Relaxed structures from a DFT study of an O vacancy near the interface of HfSiO4 on Si(001)

They can include metastable forms and reference structures, such as a clean host or a free molecule. Learned potentials proposed many of the starting structures, and made any amorphous part.

A periodic cell (H4Hf19O87Si123), relaxed in r2SCAN:
233
Lattice="10.8885 0 0 0 10.8885 0 -1.2979 0.0441 32.6726" pbc="T T T"
O 1.238 3.962 0.096
O 3.715 6.813 0.106
O 9.33 1.459 0.153
Si 0.266 5.246 0.439
Si 4.908 5.74 0.445
Si 7.294 8.944 0.479
Si 5.562 10.819 0.485
Si 2.618 7.908 0.644
Si 10.402 0.339 0.699
Si 8.202 2.536 0.675
Si 2.288 2.887 0.765
Si 9.372 4.25 1.748
Si 6.499 7.018 1.679
Si 3.836 9.665 1.711
Si 9.135 9.631 1.847
Si 3.878 4.16 1.909
Si 6.607 1.405 1.973
Si 1.135 6.781 2.014
Si 1.044 1.445 2.071
Si 7.917 5.614 3.039
Si 2.489 0.04 3.213
Si 5.219 2.796 3.246
Si 10.557 8.224 3.166
Si 5.143 8.273 3.167
Si 10.601 2.9 3.305
Si 7.924 0.068 3.361
Si 2.52 5.472 3.357
Si 6.6 4.223 4.509
Si 1.083 9.577 4.539
Si 3.829 1.42 4.587
Si 9.274 1.49 4.646
Si 3.85 6.92 4.617
Si 9.228 6.875 4.554
Si 6.508 9.573 4.616
Si 1.113 4.151 4.686
Si -0.235 0.083 5.933
Si 5.23 5.54 5.928
Si 2.437 8.245 5.949
Si 5.166 0.064 5.968
Si 2.468 2.754 5.986
Si 7.897 2.849 5.952
Si 10.6 5.535 5.955
Si 7.883 8.212 5.955
Si 6.539 1.45 7.292
Si 3.849 4.159 7.279
Si 9.265 4.166 7.341
Si 1.081 6.882 7.307
Si 3.8 9.597 7.335
Si 9.269 9.6 7.274
Si 1.107 1.402 7.353
Si 6.553 6.86 7.356
Si 7.9 0.064 8.634
Si 2.46 5.505 8.635
Si 2.456 0.051 8.724
Si -0.267 2.779 8.691
Si 5.189 2.801 8.658
Si 7.908 5.501 8.723
Si -0.272 8.243 8.657
Si 5.166 8.225 8.695
Si 3.849 1.44 10.028
Si 9.233 1.404 10.029
Si 1.127 4.146 10.025
Si 3.789 6.848 10.042
Si 9.277 6.889 10.043
Si 6.559 9.593 10.034
Si 6.53 4.127 10.068
Si 1.081 9.559 10.059
Si -0.304 0.032 11.379
Si 5.199 0.073 11.388
Si 7.863 2.728 11.422
Si 2.51 2.801 11.39
Si -0.238 5.518 11.372
Si 5.152 5.497 11.408
Si 2.434 8.191 11.432
Si 7.906 8.223 11.419
Si 1.122 1.39 12.64
Si 9.266 4.137 12.663
Si 3.844 9.584 12.72
Si 3.846 4.139 12.832
Si 1.084 6.828 12.83
Si 6.513 6.855 12.758
Si 9.252 9.582 12.809
Si 6.503 1.38 12.854
Si -0.21 2.774 13.93
Si 2.443 0.04 14.028
Si 7.86 5.413 14.039
Si 5.189 8.269 14.134
Si 2.479 5.486 14.206
Si -0.304 8.192 14.179
Si 7.864 10.885 14.215
Si 5.159 2.757 14.254
Si 9.339 1.464 15.294
Si 1.073 4.043 15.431
Si 9.094 6.832 15.425
Si 3.668 1.385 15.52
Si 3.881 6.881 15.531
Si 1.169 9.555 15.454
Si 6.618 4.082 15.584
Si 6.537 9.513 15.689
Si -0.125 0.204 16.623
Si -0.492 5.313 16.574
Si 5.634 5.884 16.713
Si 8.378 2.974 16.802
Si 4.903 10.793 16.832
Si 2.019 2.448 16.917
Si 7.331 7.551 16.88
Si 2.781 8.496 16.86
O 9.375 4.216 17.257
O 0.898 1.281 17.401
O 0.337 6.215 17.642
O 3.884 9.623 17.55
H 9.96 10.357 17.63
O 5.335 0.841 18.113
O 8.221 2.04 18.101
H 5.241 5.553 18.109
O 2.385 2.967 18.405
O 2.218 8.094 18.352
O 7.63 7.529 18.492
Hf 0.593 7.144 19.311
O 3.125 0.606 19.649
Si 4.757 0.972 19.612
O 9.932 8.522 19.759
O -0.335 0.418 19.86
Hf 3.215 9.373 19.943
Hf 8.815 1.689 19.963
Hf 1.504 2.053 19.997
O 9.821 5.835 19.971
O -0.142 3.2 20.132
O 7.479 0.347 20.267
O 5.067 2.406 20.262
O 4.263 5.017 20.341
Hf 8.26 7.231 20.345
O 1.271 9.206 20.31
O 1.844 6.164 20.395
O 5.18 10.472 20.424
O 8.309 3.6 20.462
O 4.048 7.688 20.504
Si -0.237 9.806 20.512
Si 9.708 4.348 20.703
Si 3.37 6.244 20.936
O 2.677 3.108 21.131
Si 4.217 3.564 21.061
O 7.681 8.955 21.233
Si 6.621 10.275 21.392
O 7.099 6.139 21.615
O 1.337 0.937 21.947
O 9.272 1.592 22.138
O 3.116 9.754 22.088
O -0.613 9.852 22.083
O 9.978 4.678 22.272
O 9.318 7.312 22.332
O 5.763 9.121 22.449
O 4.909 3.817 22.531
O 3.386 6.335 22.53
O 6.868 0.471 22.625
Si 2.62 0.28 22.771
O 3.802 1.314 22.981
Si 7.945 1.566 23.151
Si 9.698 5.985 23.199
Hf 7.361 7.951 23.155
Hf 4.128 8.105 23.18
Hf -0.264 0.371 23.325
Hf 6.573 4.986 23.325
O 7.248 2.994 23.411
O 5.748 6.849 23.764
O 8.29 5.825 24.036
O 0.128 6.141 24.098
Hf 4.653 2.608 24.239
O 1.791 10.847 24.152
O 2.184 7.97 24.274
O 8.824 0.907 24.386
O 7.813 9.068 24.645
O 4.492 9.125 24.847
O 5.698 1.165 25.044
Si 1.312 6.759 24.994
O -0.343 9.99 24.979
O 5.643 4.317 25.22
O 3.045 3.056 25.303
O 2.307 5.59 25.496
Hf 1.474 9.414 25.709
Hf 8.761 10.235 25.89
O 0.686 7.662 26.189
Si 2.488 4.198 26.304
Si 4.648 9.063 26.412
Si 5.864 0.941 26.617
O 7.416 0.609 26.995
O -0.992 0.835 27.045
O 1.067 3.863 27.032
O 5.555 7.881 27.039
O 3.119 8.872 26.987
O 5.07 10.492 27.045
O 5.488 2.331 27.31
Hf 5.666 4.266 27.266
O 8.711 8.989 27.441
O 1.345 10.534 27.509
O 3.537 4.367 27.553
O 7.604 4.505 27.735
Si 0.358 0.903 27.997
Si 5.524 7.502 28.646
O 5.052 5.948 28.738
Hf 8.45 0.936 28.751
O 9.523 2.952 28.898
Hf 0.64 3.537 28.862
Hf 2.834 9.558 28.915
Si 8.659 4.386 28.954
O -0.891 5.339 28.979
Si 8.283 8.723 28.976
O 3.728 0.445 29.231
O 7.064 7.654 29.157
O -0.537 0.3 29.335
O 4.42 8.431 29.378
O 5.29 3.597 29.58
O 1.32 8.378 29.566
O 7.867 10.147 29.608
Hf 3.627 4.69 29.787
O 1.596 5.24 29.756
O 9.621 8.239 29.82
O 7.203 1.902 29.871
O 2.486 2.714 30.054
Hf 0.123 6.719 30.209
O 7.767 4.399 30.316
Si 2.961 1.141 30.453
Si 6.598 3.252 30.468
O 1.764 10.863 30.589
Hf 0.035 9.805 30.696
O 3.98 5.211 31.631
O -1.019 6.022 31.666
H 6.461 8.621 31.787
O 3.811 0.925 31.853
O 0.492 8.225 31.934
O 6.161 3.155 32.014
O -0.983 10.652 32.115
H 1.581 2.171 32.316

A periodic cell (H4Hf19O87Si123, charge +2), relaxed in r2SCAN:
233
Lattice="10.8885 0 0 0 10.8885 0 -1.2979 0.0441 32.6726" pbc="T T T"
O 1.223 3.963 0.099
O 3.712 6.822 0.118
O 9.323 1.467 0.154
Si 0.256 5.254 0.421
Si 4.905 5.745 0.429
Si 7.284 8.953 0.455
Si 5.555 10.827 0.469
Si 2.609 7.916 0.635
Si 10.397 0.344 0.685
Si 8.194 2.543 0.661
Si 2.278 2.889 0.751
Si 9.364 4.257 1.734
Si 6.492 7.028 1.66
Si 3.829 9.673 1.696
Si 9.122 9.637 1.828
Si 3.87 4.165 1.891
Si 6.6 1.409 1.961
Si 1.125 6.784 2.003
Si 1.035 1.451 2.062
Si 7.906 5.624 3.023
Si 10.546 8.231 3.148
Si 2.483 0.045 3.2
Si 5.21 2.8 3.232
Si 5.136 8.282 3.152
Si 7.915 0.072 3.349
Si 10.589 2.91 3.293
Si 2.511 5.475 3.343
Si 6.593 4.228 4.485
Si 9.22 6.879 4.532
Si 1.074 9.579 4.515
Si 3.822 1.423 4.567
Si 9.266 1.493 4.625
Si 3.845 6.923 4.593
Si 6.501 9.575 4.596
Si 1.107 4.154 4.668
Si 10.644 0.084 5.922
Si 7.884 2.856 5.941
Si 5.222 5.543 5.916
Si 10.588 5.542 5.944
Si 2.428 8.249 5.933
Si 7.875 8.216 5.944
Si 5.158 0.069 5.957
Si 2.462 2.757 5.976
Si 1.102 1.4 7.33
Si 6.534 1.449 7.271
Si 3.846 4.159 7.258
Si 9.26 4.166 7.32
Si 1.079 6.883 7.284
Si 6.549 6.859 7.334
Si 3.794 9.595 7.309
Si 9.264 9.598 7.254
Si 7.893 0.064 8.628
Si 2.457 5.509 8.628
Si 2.449 0.051 8.715
Si -0.273 2.779 8.683
Si 5.181 2.801 8.653
Si 7.899 5.502 8.717
Si -0.28 8.244 8.651
Si 5.159 8.226 8.687
Si 3.843 1.433 10.01
Si 9.231 1.401 10.01
Si 1.125 4.144 10.003
Si 3.789 6.848 10.024
Si 9.272 6.885 10.025
Si 1.083 9.553 10.04
Si 6.552 9.59 10.012
Si 6.527 4.123 10.051
Si -0.309 0.027 11.378
Si 5.19 0.069 11.388
Si 7.862 2.724 11.42
Si 2.502 2.802 11.391
Si -0.24 5.514 11.368
Si 5.149 5.494 11.409
Si 2.434 8.191 11.434
Si 7.896 8.22 11.415
Si 1.12 1.383 12.624
Si 9.263 4.136 12.648
Si 6.504 6.856 12.748
Si 3.843 9.577 12.714
Si 6.498 1.376 12.837
Si 3.845 4.136 12.82
Si 1.086 6.818 12.813
Si 9.245 9.571 12.789
Si -0.22 2.77 13.947
Si 2.44 0.044 14.04
Si 7.859 5.408 14.05
Si 2.479 5.486 14.213
Si -0.308 8.181 14.169
Si 5.179 8.26 14.153
Si 7.852 10.874 14.207
Si 5.16 2.757 14.255
Si 9.322 1.443 15.278
Si 1.083 4.035 15.42
Si 9.093 6.833 15.413
Si 1.155 9.544 15.426
Si 3.673 1.396 15.508
Si 3.869 6.875 15.544
Si 6.616 4.078 15.582
Si 6.541 9.505 15.679
Si -0.149 0.177 16.611
Si -0.484 5.312 16.592
Si 5.623 5.869 16.729
Si 8.383 2.953 16.821
Si 4.903 10.797 16.84
Si 2.005 2.433 16.94
Si 7.333 7.537 16.902
Si 2.756 8.51 16.868
O 9.382 4.201 17.232
O 0.888 1.257 17.33
O 3.875 9.629 17.492
O 0.338 6.223 17.633
H 9.951 10.335 17.631
O 5.337 0.829 18.119
O 8.241 2.013 18.102
H 5.232 5.521 18.119
O 2.153 8.152 18.337
O 2.358 2.941 18.419
O 7.639 7.52 18.494
Hf 0.59 7.14 19.335
O 3.128 0.605 19.647
Si 4.762 0.966 19.628
O 9.929 8.519 19.767
O -0.317 0.399 19.87
Hf 8.831 1.667 19.994
O 9.83 5.824 19.972
Hf 3.206 9.38 20.017
Hf 1.521 2.057 20.08
O -0.126 3.195 20.153
O 7.481 0.338 20.275
O 5.077 2.402 20.265
O 4.304 5.007 20.321
O 1.889 6.158 20.35
O 8.321 3.586 20.447
Hf 8.259 7.22 20.377
O 4.085 7.677 20.357
O 1.264 9.158 20.374
O 5.181 10.473 20.443
Si -0.239 9.79 20.541
Si 9.714 4.34 20.715
Si 3.422 6.26 20.879
Si 4.252 3.572 21.074
O 2.705 3.129 21.161
O 7.682 8.948 21.246
Si 6.625 10.269 21.412
O 7.102 6.135 21.629
O 1.358 0.923 21.962
O 9.279 1.586 22.142
O 3.131 9.737 22.114
O -0.624 9.854 22.106
O 9.974 4.672 22.281
O 9.331 7.304 22.323
O 4.932 3.821 22.544
O 3.435 6.386 22.468
O 5.765 9.111 22.461
O 6.877 0.47 22.637
Si 2.636 0.268 22.803
O 3.818 1.304 22.985
Si 7.956 1.563 23.165
Si 9.712 5.985 23.206
Hf 7.379 7.946 23.179
Hf 4.161 8.102 23.247
Hf -0.257 0.362 23.358
O 7.274 2.997 23.422
Hf 6.587 4.976 23.365
O 5.767 6.85 23.806
O 8.306 5.844 24.047
O 0.15 6.151 24.086
O 1.798 10.838 24.173
Hf 4.655 2.603 24.256
O 2.214 7.964 24.302
O 8.84 0.907 24.396
O 7.825 9.081 24.647
O 4.517 9.151 24.886
Si 1.327 6.753 25.004
O -0.336 9.982 25.001
O 5.698 1.163 25.059
O 5.647 4.316 25.221
O 3.047 3.042 25.314
O 2.322 5.577 25.487
Hf 1.48 9.404 25.739
Hf 8.764 10.236 25.913
O 0.697 7.648 26.203
Si 2.488 4.191 26.307
Si 4.661 9.079 26.452
Si 5.869 0.95 26.635
O 7.423 0.619 27.006
O 1.061 3.868 27.028
O 3.128 8.877 27.011
O -0.989 0.832 27.054
O 5.568 7.894 27.069
O 5.077 10.507 27.085
O 5.495 2.346 27.316
Hf 5.667 4.278 27.276
O 8.697 8.982 27.449
O 1.344 10.531 27.529
O 3.533 4.367 27.56
O 7.599 4.521 27.739
Si 0.362 0.91 28.002
O 5.044 5.955 28.747
Si 5.526 7.508 28.673
Hf 8.451 0.948 28.762
O 9.517 2.962 28.898
Hf 0.634 3.544 28.857
Hf 2.842 9.562 28.936
Si 8.655 4.397 28.955
O -0.894 5.35 28.977
Si 8.276 8.726 28.988
O 3.729 0.454 29.241
O 7.062 7.657 29.192
O -0.534 0.323 29.35
O 4.422 8.434 29.41
O 5.286 3.604 29.579
O 1.319 8.382 29.578
O 7.876 10.155 29.62
Hf 3.62 4.696 29.775
O 1.591 5.247 29.756
O 9.623 8.246 29.819
O 7.199 1.906 29.886
O 2.476 2.722 30.059
Hf 0.121 6.724 30.194
O 7.764 4.407 30.32
Si 2.952 1.152 30.451
Si 6.594 3.261 30.464
O 1.765 10.865 30.601
Hf 0.031 9.809 30.683
O 3.979 5.216 31.628
O -1.029 6.033 31.66
H 6.459 8.624 31.768
O 3.801 0.944 31.86
O 0.479 8.232 31.94
O 6.149 3.169 32.013
O -0.979 10.652 32.12
H 1.569 2.167 32.308

A periodic cell (H4Hf19O87Si123, charge +2), relaxed in r2SCAN:
233
Lattice="10.8885 0 0 0 10.8885 0 -1.2979 0.0441 32.6726" pbc="T T T"
O 9.241 1.419 0.136
O 1.196 3.919 0.051
O 3.595 6.8 0.066
Si 0.247 5.212 0.419
Si 4.811 5.734 0.393
Si 5.632 10.244 0.407
Si 8.098 2.491 0.616
Si 7.432 8.639 0.582
Si 10.344 0.337 0.678
Si 2.275 2.859 0.707
Si 2.545 7.908 0.695
Si 6.481 1.223 1.746
Si 9.329 4.172 1.705
Si 6.449 6.852 1.739
Si 3.843 9.519 1.813
Si 3.835 4.125 1.875
Si 9.179 9.554 1.857
Si 1.04 1.403 2.026
Si 1.1 6.71 2.033
Si 5.189 2.67 3.127
Si 7.885 5.482 3.056
Si 5.127 8.134 3.236
Si 10.556 8.16 3.195
Si 2.47 10.87 3.202
Si 7.852 0.011 3.26
Si 10.578 2.84 3.268
Si 2.501 5.409 3.357
Si 3.804 1.372 4.547
Si 6.561 4.078 4.462
Si 9.187 6.807 4.533
Si 1.078 9.514 4.536
Si 9.222 1.415 4.57
Si 6.494 9.515 4.585
Si 1.077 4.092 4.661
Si 3.822 6.816 4.655
Si 5.144 0.011 5.939
Si 10.611 0.022 5.897
Si 7.873 2.762 5.933
Si 5.217 5.418 5.919
Si 10.57 5.483 5.944
Si 7.861 8.158 5.945
Si 2.445 2.698 5.964
Si 2.423 8.186 5.96
Si 1.07 1.348 7.308
Si 6.514 1.384 7.271
Si 3.821 4.087 7.271
Si 9.233 4.107 7.307
Si 1.051 6.832 7.292
Si 6.526 6.791 7.316
Si 9.245 9.544 7.252
Si 3.784 9.551 7.312
Si 2.443 5.461 8.627
Si 7.88 10.898 8.629
Si -0.288 2.731 8.673
Si 5.168 2.74 8.658
Si 7.886 5.451 8.71
Si -0.296 8.198 8.656
Si 5.149 8.171 8.678
Si 2.428 10.897 8.704
Si 3.817 1.391 10.012
Si 9.211 1.366 10.005
Si 1.101 4.107 9.996
Si 6.505 4.087 10.045
Si 3.769 6.814 10.021
Si 9.247 6.846 10.024
Si 1.062 9.521 10.038
Si 6.534 9.544 10.009
Si 5.177 0.031 11.383
Si 7.849 2.696 11.416
Si 2.487 2.779 11.386
Si -0.254 5.482 11.365
Si 5.138 5.467 11.406
Si 2.42 8.165 11.43
Si 7.88 8.186 11.417
Si -0.322 10.889 11.377
Si 1.097 1.375 12.62
Si 9.241 4.118 12.647
Si 3.827 9.553 12.713
Si 6.482 1.355 12.829
Si 3.826 4.121 12.816
Si 1.069 6.799 12.808
Si 6.485 6.836 12.754
Si 9.223 9.551 12.784
Si 2.435 0.045 14.024
Si -0.24 2.757 13.95
Si 7.856 5.403 14.057
Si 5.154 2.75 14.244
Si 2.471 5.481 14.212
Si -0.323 8.167 14.162
Si 5.161 8.242 14.159
Si 7.838 10.86 14.206
Si 9.299 1.436 15.287
Si 1.061 4.041 15.41
Si 9.086 6.832 15.429
Si 1.139 9.553 15.39
Si 3.67 1.397 15.498
Si 6.602 4.08 15.576
Si 3.849 6.873 15.565
Si 6.524 9.496 15.678
Si -0.153 0.174 16.604
Si -0.486 5.317 16.616
Si 5.616 5.869 16.736
Si 8.364 2.961 16.821
Si 4.897 10.803 16.84
Si 1.997 2.441 16.91
Si 7.323 7.544 16.921
Si 2.723 8.542 16.851
O 9.373 4.201 17.23
O 0.891 1.258 17.304
O 3.845 9.655 17.482
H 9.973 10.327 17.638
O 0.322 6.205 17.685
O 5.36 0.818 18.121
O 8.216 2.044 18.117
H 5.238 5.496 18.12
O 2.043 8.246 18.293
O 2.341 2.976 18.382
O 7.634 7.559 18.515
Hf 0.577 7.199 19.351
O 3.152 0.664 19.624
Si 4.786 1.022 19.624
O 9.908 8.599 19.792
O -0.308 0.481 19.856
Hf 8.841 1.745 20.005
O 9.814 5.918 20.026
Hf 3.195 9.456 19.996
Hf 1.525 2.136 20.062
O 4.158 7.765 20.053
O 5.092 2.481 20.213
O -0.104 3.3 20.182
O 4.346 5.08 20.242
O 7.498 0.423 20.327
O 1.957 6.29 20.337
Hf 8.236 7.323 20.412
O 1.261 9.227 20.381
O 8.328 3.67 20.454
Si -0.235 9.874 20.539
O 5.197 10.569 20.506
Si 9.714 4.423 20.749
Si 3.537 6.408 20.732
Si 4.27 3.66 21.015
O 2.725 3.22 21.118
O 7.604 9.026 21.304
Si 6.622 10.395 21.482
O 7.042 6.262 21.673
O 1.413 0.978 21.911
O 9.334 1.705 22.127
O 3.17 9.78 22.091
O -0.627 9.952 22.099
O 9.95 4.768 22.322
O 3.663 6.622 22.308
O 9.296 7.398 22.36
O 4.94 3.912 22.495
O 5.743 9.279 22.641
O 6.933 0.599 22.688
Si 2.692 0.331 22.754
O 3.883 1.368 22.897
Si 8.034 1.701 23.163
Si 9.663 6.077 23.247
Hf 7.369 8.058 23.251
Hf -0.162 0.43 23.356
O 7.312 3.124 23.42
Hf 6.551 5.086 23.354
Hf 4.154 8.212 23.381
O 5.755 7.004 23.947
O 1.876 0.056 24.134
O 8.248 5.951 24.074
O 2.127 7.988 24.086
Hf 4.668 2.664 24.192
O 0.033 6.245 24.212
O 8.944 1.045 24.383
O 7.878 9.219 24.685
Si 1.337 6.841 24.939
O 5.688 1.242 25.038
O -0.207 10.05 24.968
O 5.632 4.407 25.171
O 4.002 9.277 25.185
O 3.08 3.092 25.285
O 2.359 5.624 25.276
Hf 1.761 9.476 25.774
Hf 8.917 10.375 25.848
Si 2.528 4.308 26.197
O 0.963 7.719 26.247
Si 5.945 1.08 26.604
Si 4.55 9.271 26.712
O 7.506 0.747 26.925
O 1.094 4.015 26.937
O -0.981 1.271 27.034
O 5.601 8.092 27.07
Hf 5.702 4.414 27.205
O 1.203 10.721 27.214
O 5.179 10.678 27.156
O 5.611 2.49 27.287
O 3.579 4.589 27.432
O 8.957 9.175 27.412
O 3.155 9.14 27.517
O 7.611 4.706 27.737
Si 0.32 0.932 27.927
Si 5.759 7.628 28.642
Hf 8.441 1.123 28.703
O 5.16 6.111 28.686
Hf 0.534 4.078 28.766
O 3.447 0.823 28.932
Si 8.437 8.898 28.908
O 9.538 3.218 28.951
Si 8.604 4.617 29.006
O -0.961 5.625 29.031
O 7.345 7.687 29.012
O -0.583 0.338 29.223
Si 2.14 1.603 29.394
O 7.84 10.284 29.475
O 5.199 3.754 29.552
Hf 3.639 4.99 29.643
O 1.577 5.678 29.599
O 4.855 8.556 29.585
Hf 3.305 9.789 29.644
O 2.254 3.222 29.701
O 7.169 2.08 29.798
O -1.117 8.497 29.815
O 1.587 8.734 29.905
O 7.662 4.576 30.334
Si 6.513 3.391 30.43
Hf 0.159 7.011 30.356
O 1.596 0.589 30.575
Hf 0.168 10.073 30.721
O 3.863 10.29 31.537
O 3.906 5.307 31.554
O -0.961 6.078 31.693
H 6.577 8.286 31.891
O 6.09 3.19 31.972
O 0.385 8.392 32.046
O -1.031 10.771 32.063
H 1.674 2.201 32.282

A periodic cell (H4Hf19O87Si123, charge +1, net moment 1 μB), relaxed in r2SCAN:
233
Lattice="10.8885 0 0 0 10.8885 0 -1.2979 0.0441 32.6726" pbc="T T T"
O 1.233 3.962 0.097
O 3.715 6.817 0.112
O 9.328 1.462 0.154
Si 0.263 5.249 0.43
Si 4.908 5.742 0.438
Si 7.291 8.947 0.468
Si 5.56 10.822 0.477
Si 2.615 7.911 0.64
Si 10.4 0.341 0.693
Si 8.2 2.539 0.668
Si 2.284 2.887 0.759
Si 9.37 4.253 1.741
Si 6.497 7.022 1.67
Si 3.834 9.668 1.704
Si 9.131 9.633 1.838
Si 3.875 4.162 1.901
Si 6.605 1.406 1.967
Si 1.132 6.781 2.009
Si 1.041 1.448 2.066
Si 7.913 5.618 3.031
Si 2.487 0.041 3.206
Si 5.216 2.797 3.239
Si 10.553 8.226 3.157
Si 5.141 8.276 3.159
Si 10.597 2.903 3.299
Si 7.921 0.068 3.355
Si 2.517 5.472 3.35
Si 6.597 4.225 4.497
Si 9.225 6.877 4.543
Si 1.079 9.578 4.527
Si 3.826 1.421 4.577
Si 9.27 1.492 4.636
Si 3.848 6.921 4.605
Si 6.504 9.574 4.606
Si 1.11 4.153 4.677
Si 10.65 0.082 5.926
Si 7.891 2.851 5.946
Si 5.227 5.54 5.921
Si 10.595 5.537 5.949
Si 2.433 8.246 5.94
Si 7.879 8.213 5.949
Si 5.163 0.065 5.962
Si 2.466 2.754 5.98
Si 1.104 1.401 7.341
Si 6.535 1.45 7.281
Si 3.847 4.16 7.268
Si 9.262 4.167 7.33
Si 1.079 6.884 7.295
Si 6.55 6.86 7.344
Si 3.796 9.597 7.322
Si 9.266 9.6 7.263
Si 7.896 0.064 8.63
Si 2.458 5.507 8.63
Si 2.452 0.051 8.719
Si -0.27 2.779 8.686
Si 5.185 2.801 8.655
Si 7.903 5.501 8.719
Si -0.276 8.244 8.653
Si 5.162 8.225 8.69
Si 3.845 1.438 10.018
Si 9.231 1.403 10.018
Si 1.125 4.146 10.013
Si 3.788 6.85 10.032
Si 9.273 6.889 10.033
Si 1.08 9.557 10.049
Si 6.554 9.593 10.022
Si 6.527 4.126 10.058
Si -0.308 0.03 11.379
Si 5.193 0.072 11.388
Si 7.861 2.726 11.421
Si 2.505 2.802 11.391
Si -0.24 5.517 11.369
Si 5.15 5.496 11.408
Si 2.433 8.192 11.433
Si 7.9 8.222 11.417
Si 1.119 1.388 12.631
Si 9.262 4.138 12.654
Si 3.842 9.582 12.717
Si 6.498 1.38 12.845
Si 3.844 4.139 12.825
Si 1.084 6.824 12.821
Si 6.506 6.857 12.753
Si 9.246 9.577 12.799
Si -0.217 2.774 13.939
Si 2.44 0.043 14.034
Si 7.858 5.411 14.045
Si 5.183 8.266 14.144
Si 2.477 5.487 14.209
Si -0.307 8.187 14.174
Si 7.856 10.88 14.211
Si 5.158 2.758 14.255
Si 9.328 1.455 15.285
Si 1.077 4.04 15.425
Si 9.092 6.834 15.418
Si 1.161 9.55 15.44
Si 3.669 1.392 15.514
Si 3.874 6.879 15.538
Si 6.615 4.081 15.583
Si 6.538 9.509 15.685
Si -0.14 0.191 16.614
Si -0.489 5.314 16.583
Si 5.627 5.878 16.721
Si 8.379 2.964 16.811
Si 4.901 10.796 16.837
Si 2.01 2.441 16.928
Si 7.331 7.545 16.892
Si 2.768 8.504 16.864
O 9.378 4.209 17.243
O 0.89 1.269 17.362
O 3.878 9.627 17.522
O 0.337 6.22 17.637
H 9.953 10.347 17.628
O 5.335 0.835 18.116
O 8.231 2.027 18.101
H 5.235 5.538 18.114
O 2.184 8.123 18.344
O 2.369 2.953 18.412
O 7.634 7.524 18.494
Hf 0.591 7.142 19.323
O 3.127 0.607 19.649
Si 4.759 0.969 19.62
O 9.93 8.52 19.763
O -0.326 0.409 19.864
Hf 8.823 1.678 19.978
Hf 1.513 2.056 20.042
O 9.825 5.829 19.972
Hf 3.21 9.377 19.98
O -0.134 3.198 20.143
O 7.479 0.342 20.27
O 5.072 2.404 20.264
O 4.285 5.012 20.332
O 1.267 9.182 20.343
O 1.868 6.161 20.373
Hf 8.259 7.226 20.362
O 4.068 7.682 20.43
O 5.181 10.472 20.433
O 8.314 3.593 20.454
Si -0.239 9.798 20.527
Si 9.71 4.344 20.709
Si 3.397 6.252 20.909
O 2.691 3.119 21.148
Si 4.235 3.568 21.069
O 7.681 8.951 21.239
Si 6.623 10.273 21.402
O 7.101 6.137 21.623
O 1.348 0.93 21.954
O 9.276 1.589 22.139
O 3.124 9.745 22.1
O -0.62 9.853 22.095
O 9.974 4.675 22.277
O 9.324 7.308 22.327
O 4.921 3.818 22.539
O 3.41 6.361 22.5
O 5.764 9.116 22.455
O 6.872 0.471 22.631
Si 2.628 0.273 22.787
O 3.81 1.308 22.983
Si 7.951 1.565 23.158
Si 9.705 5.986 23.203
Hf 7.37 7.948 23.167
Hf 4.145 8.105 23.214
Hf -0.26 0.366 23.342
Hf 6.58 4.981 23.347
O 7.263 2.997 23.416
O 5.757 6.85 23.785
O 8.298 5.836 24.042
O 0.139 6.146 24.091
Hf 4.653 2.605 24.249
O 1.794 10.841 24.162
O 2.2 7.967 24.288
O 8.833 0.907 24.39
O 7.819 9.075 24.646
O 4.505 9.138 24.867
Si 1.32 6.756 24.999
O -0.339 9.986 24.991
O 5.699 1.164 25.051
O 5.646 4.316 25.221
O 3.045 3.049 25.309
O 2.315 5.583 25.491
Hf 1.477 9.409 25.724
Hf 8.763 10.236 25.902
O 0.692 7.655 26.196
Si 2.488 4.195 26.306
Si 4.655 9.07 26.433
Si 5.867 0.945 26.626
O 7.42 0.615 27
O -0.99 0.833 27.05
O 1.064 3.866 27.031
O 3.124 8.874 26.999
O 5.562 7.886 27.054
O 5.075 10.498 27.065
O 5.49 2.338 27.313
Hf 5.667 4.271 27.272
O 8.705 8.985 27.446
O 1.345 10.532 27.519
O 3.535 4.367 27.557
O 7.602 4.512 27.737
Si 0.361 0.906 28
O 5.049 5.951 28.743
Si 5.526 7.504 28.66
Hf 8.451 0.942 28.757
O 9.521 2.957 28.899
Hf 0.638 3.541 28.86
Hf 2.839 9.56 28.926
Si 8.658 4.391 28.955
O -0.892 5.344 28.978
Si 8.28 8.725 28.982
O 3.73 0.449 29.235
O 7.064 7.656 29.175
O -0.535 0.311 29.343
O 4.421 8.431 29.394
O 5.289 3.6 29.58
O 1.32 8.38 29.572
O 7.871 10.151 29.614
Hf 3.624 4.692 29.783
O 1.594 5.243 29.757
O 9.623 8.242 29.82
O 7.202 1.904 29.879
O 2.483 2.717 30.057
Hf 0.123 6.721 30.202
O 7.766 4.403 30.319
Si 2.958 1.146 30.453
Si 6.597 3.256 30.467
O 1.766 10.864 30.595
Hf 0.034 9.807 30.691
O 3.981 5.213 31.63
O -1.023 6.027 31.664
H 6.461 8.623 31.778
O 3.808 0.934 31.856
O 0.488 8.228 31.937
O 6.156 3.162 32.014
O -0.98 10.652 32.117
H 1.577 2.169 32.312
